First-principles data

Within r2SCAN meta-GGA, NaMoO2(PO4) [P21/c] is found to have a mean Bader charge (Na) of 0.91 e, a mean Bader charge (Mo) of 2.88 e, a mean Bader charge (P) of 3.89 e and a mean Bader charge (O) of -1.28 e.